First-principles data

| Compound | Symmetry | Method | Reflectance (450 nm) [%] | Reflectance (550 nm) [%] | Reflectance (633 nm) [%] | Reflectance (650 nm) [%] |
|---|---|---|---|---|---|---|
| Au4 Ga4 Sc3 | Immm | r2SCAN | 49 | 47 | 49 | 50 |